First-principles data

Within DFT-HSE06, the point defect B_Si in zinc blende SiC (μ_tot(q = 0) = 1 μB, μ_tot(q = -1) = 0 μB) (remark: from an extrapolated curve; such values missed their lab check) is found to have an E(q = 0, Req of q = -1) − E(q = 0, Req of q = 0) of 0.63 eV and a Huang–Rhys factor in charge state 0, starting from the geometry of charge state -1 of 14.
Within DFT-r2SCAN, Ga on Si's site next to Zr on Si's site in α-quartz SiO2 in P3221 (net spin 2 μB at charge +1 and 1 μB at charge 0, in a metastable form at charge 0) (remark: it has rearranged away from the named sites; the same atoms are lower as another defect; one charge would lose its carrier to a band; from an extrapolated curve; such values missed their lab check) is found to have an E(q = +1, Req of q = 0) − E(q = +1, Req of q = +1) of 1.67 eV.
The F_i–C_Si center in Si (μ_tot(q = +1) = 0 μB, μ_tot(q = 0) = 1 μB) was studied in HISS (remark: one charge is never the lowest (negative U); such values missed their lab check), where its E(q = +1, Req of q = 0) − E(q = +1, Req of q = +1) equals 0.26 eV, its Huang–Rhys factor in charge state +1, starting from the geometry of charge state 0 equals 7.3, its 1D effective phonon energy ħΩ, charge +1, +1/0 CCD equals 36 meV, its 1D effective phonon energy ħΩ, charge 0, +1/0 CCD equals 24 meV and its emission bandwidth at 0 K for hole capture by a center of charge 0 equals 0.24 eV.